Formula  Space group  Functional  ΔHf [eV atom⁻¹]
Ag2Sn  Fm-3m  r²SCAN  0.18
NbMo2Pt  P42/mmc  PET-MAD-S 1.6 (machine-learned potential)  -0.23